DFT results

Within vdW-DF-C09, La₂AuCuSe₄ (Pma2, no. 28) (biaxially strained by -2.4% in the (001) plane) is found to have a computed band gap of 1.12 eV.